Calculated properties

According to LDA, a film, in (110) orientation, of FeIr4Zn (ca. 8 Å thick, outermost iron exchanged for cobalt) has an electronic DOS in a window of about ±0.2 eV centered on the Fermi energy of 1.238 states/eV per atom, a spin polarisation in the vicinity of the Fermi level of -1.76 % and a largest on-site spin moment of 2.158 Bohr magnetons.
According to r2SCAN, the (110) surface of MoReS2Te2 [Imm2] (5.0 Å film) has an electronic DOS in a window of about ±0.2 eV centered on the Fermi energy of 0.356 states/eV per atom.
At the LDA level, the (001) surface of ScTi3 [Pmmn] (10.4 Å film) shows an electronic DOS in a window of about ±0.2 eV centered on the Fermi energy of 1.577 states/eV per atom.
According to r2SCAN, a (0001)-oriented TiZn3 surface [P63/mmc] (8.5 Å slab) has an electronic DOS in a window of about ±0.2 eV centered on the Fermi energy of 0.790 states/eV per atom.
According to r2SCAN+rVV10+SOC, VHfNbC3 [P3m1] has an electronic DOS in a window of about ±0.2 eV centered on the Fermi energy of 0.276 states/eV per atom.
At the r2SCAN+SOC level, a (010)-oriented Sc5HfZn6 surface [Cmmm] (7.0 Å slab) shows an electronic DOS in a window of about ±0.2 eV centered on the Fermi energy of 0.913 states/eV per atom.
At the PBEsol level, VWGe4 [C2/m] shows an electronic DOS in a window of about ±0.2 eV centered on the Fermi energy of 0.379 states/eV per atom.
According to rev-vdW-DF2, the (001) surface of WPd12 [Im-3] (11.0 Å film) has an electronic DOS in a window of about ±0.2 eV centered on the Fermi energy of 1.141 states/eV per atom.